| compound | symmetry | functional | result |
|---|---|---|---|
| monoclinic Ag2 Rb2 S4 Si1 | C2/c, No. 15 | r2SCAN+rVV10 shifted to the HSE06 gap | refractive index along a* (λ = 589 nm) 2.13; real part of the refractive index for E ∥ b at 589 nm 2.19; index of refraction for c-polarized light (589 nm) 2.26 |
| SnGeO3 | C2/c | r2SCAN meta-GGA | r²SCAN bandgap excluding SOC 1.76 eV |
| orthorhombic Fe1 Mn3 | Cmmm, No. 65 | r2SCAN meta-GGA | E_form 0.09 eV/atom |
| rhombohedral Fe1 I12 Tb7 | R-3, No. 148 | r2SCAN+rVV10 | bulk modulus B 22 GPa |